First-principles data

When Hg2SeTe (No. 8) is calculated with r2SCAN, the crystal density is 7.753 g cm⁻³, the mean nearest-neighbor separation is 2.722 Å, the lattice constant a is 7.807 Å, the cell length b is 4.512 Å, the unit-cell parameter c is 7.391 Å and the conventional-cell β is 90.01 deg.
We ran HSE06 on double perovskite Cs2AgAsCl6 (No. 225) and found that its theoretical band gap E_g is 2.00 eV.